First-principles data

According to r²SCAN+rVV10, a free-standing (01-12) film of 8 cation layers cut from α (corundum, R-3c) Al2O3 (indexed on a 4.8 × 4.8 × 13.0 Å cell, with 1 × (O replaced by 2 Cl) on each face per 24 Å² cell) (remark: not checked against measurements) has a mean bond distance for surface chlorine with 1 nearest-neighbour cation of 2.19 Å, an average Bader charge of surface Cl bonded to 1 cation of -0.81 e, an average surface M–Cl_2c bond length of 2.29 Å, an average q_Bader of surface Cl bound to 2 cations of -0.81 e, an average surface M–O_3c bond length of 1.83 Å and an average q_Bader of surface O bound to 3 cations of -1.66 e.